formula; space group; method; calculated electronic band gap [eV]
YCuTeSe; P21/c; DD-r2SCANH with spin-orbit coupling; 1.08